Simulation summary

With HSE06, as a correction to r²SCAN+rVV10, we obtain for the (001) surface of Ge3Se5F2 (P21) a HSE06-calculated ionization energy (IE) of 8.09 eV and a depth of the HSE06 conduction band minimum below the vacuum level of 5.91 eV. Calculations on monoclinic NaInSnTeSe6 (C2) with r²SCAN+rVV10 yield an enthalpy of formation of -0.5 eV per atom. Calculations on rhombohedral Mn13V2O30 (R-3) with r²SCAN+U+rVV10 yield a cell volume per atom of 12 A^3/atom. With rev-vdW-DF2, we obtain for orthorhombic Ac6O5I6 (Pmm2) a calculated band-gap energy of 0.5 eV. With r²SCAN+rVV10, we obtain for orthorhombic AgCd2InS4 (Cmmm) a rigidity modulus of 32 GPa and an E-modulus of 85 GPa. Calculations on orthorhombic CsMgSiTe3 (Pbcn) with DFT-HSE06 yield a calculated minimum direct energy gap of 2.75 eV. Calculations on CaYGaGeO6 (P21) with r²SCAN+rVV10 yield a net spin moment of 0.0 Bohr magnetons per atom. With DFT-r2SCAN, we obtain for Cu4Zn2InO8 (I4/mmm) a rigidity modulus of 37 GPa and an E-modulus of 102 GPa. Calculations on BaOs2P2 (I4/mmm) with DFT-r2SCAN yield an enthalpy of formation of -0.8 eV per atom. Calculations on hexagonal KLaO2 (P63/mmc) with DFT-r2SCAN yield a net spin moment of 0.0 Bohr magnetons per atom. Calculations on a (0001) slab of hexagonal CsCo4O8 (P63/mmc) with DFT-r2SCAN yield a work function φ of 3.5 eV. Calculations on ZnSnP2 (P-4m2) with G0W0@r²SCAN, before the exciton yield a calculated E_g (G0W0, no excitonic correction) of 1.38 eV. With DFT-r2SCAN, we obtain for a (3-1-21) slab of rhombohedral HfW6O12 (R-3) a surface energy γ of 1.6 J/m². Calculations on paralstonite BaCa(CO3)2 with DFT-HSE06 yield a calculated minimum direct energy gap of 6.10 eV. Calculations on triclinic Li7Sr8Mg3Ga8Al14N31 (P1) with DFT-r2SCAN yield a cell volume per atom of 12 A^3/atom. With DFT-r2SCAN, we obtain for monoclinic Pd5Cd (C2/m) an enthalpy of formation of -0.2 eV per atom. With DFT-r2SCAN, we obtain for the (001) surface of TaW6Ir (P4/nmm) (slab: large) an E_ads of H2O (r2SCAN) of -0.69 eV, an E_ads of NH3 (r2SCAN) of -1.24 eV and a r2SCAN adsorption energy difference (H2O minus NH3) of 0.55 eV. Calculations on Na2CN2 (C2/m) with DFT-r2SCAN yield a cell volume per atom of 13 A^3/atom. With DFT-r2SCAN, we obtain for tetragonal Ra2InPaO6 (P4/mmm) an incompressibility of 129 GPa. With DFT-HSE06, we obtain for orthorhombic Th2CdZnAs2N2 (Pccm) a calculated minimum direct energy gap of 1.36 eV and a bandgap calculated with spin–orbit coupling (SOC) of 1.24 eV. Calculations on orthorhombic K2GeO3 (Cmc21) with DFT-HSE06 yield a net spin moment of 0.0 Bohr magnetons per atom. With DFT-r2SCAN, we obtain for tetragonal Pd6Zn2B (I4/m) a density of 10.28 g/cm³, an energy relative to competing phases of -5 meV/atom, a cohesive energy per atom of 4.17 eV per atom and a Fermi-level density of states of 0.28 per eV per atom. With DFT-r2SCAN, we obtain for hexagonal Co5Si3 (P63/mcm) a highest magnetic moment on any atom of 1.06 Bohr magnetons, a saturation magnetic polarisation J_s of 0.63 T, a magnitude of the spin polarisation P at the Fermi energy of 52 % and an energy of the lowest non-ferromagnetic order relative to the ferromagnetic state of 31 meV per magnetic atom. With the study of a defect (r²SCAN, against HSE06's band edges), we obtain for a phosphorus substitutional on sulfur (P_S) in orthorhombic Na4Zn3S5 (Pnma) a defect formation energy (DFE) with E_F at the center of the band gap, under defect-favoring growth conditions of 0.79 eV, an acceptor PL peak energy of 1.31 eV and a classical barrier for nonradiative carrier capture of 0.69 eV.